Compound, Symmetry, Method, Result
GeTeSe, P2₁/c, "PET-MAD, harmonic, on a structure that the potential relaxed and DFT didn't", "lowest optical phonon at Γ (negative if imaginary) by a learned potential 37 cm⁻¹; highest phonon at Γ without the LO shift by a learned potential 279 cm⁻¹; lowest phonon among the waves that double the cell (negative if imaginary) by a learned potential 13 cm⁻¹; most imaginary phonon (negative, or 0 if there is none) by a learned potential 0 cm⁻¹; top of the phonon spectrum by a learned potential 288 cm⁻¹; mean phonon frequency by a learned potential 140 cm⁻¹"
VRu4Si3, Im-3m, DFT (r2SCAN), shear modulus 141 GPa; Young's modulus 364 GPa
potassium ruthenium molybdenum oxide KRu₃Mo₂O₁₄, R3̄m, r²SCAN+U, "gain of the lowest order found, collinear or not, over the try's own 15.1 meV per magnetic atom; gain of a non-collinear order with the crystal held 21.1 meV per magnetic atom; angle between the nearest spins that lie on no one line 120 °; gain of a non-collinear order over the lowest collinear one 15.1 meV per magnetic atom; gain of a non-coplanar order over the lowest flat or collinear one 0.0 meV per magnetic atom; lead of the lowest order, collinear or not, over parallel spins 117 meV per magnetic atom"
NaBO₂, I4̄2d, r²SCANh, magnetic moment 0.00 μB/atom